DFT results

amorphous InGaZnO₄ with a low mass density of 5.53 g cm⁻³, In atom (bonded to 6 O at 2.06 to 2.36 Å), quenched structure 8, no defects; LAK on r2SCAN geometries (remark: such values missed their lab check, which had only other elements; a learned potential made the glass); quadrupole coupling C_Q of ¹¹⁵In: 217 MHz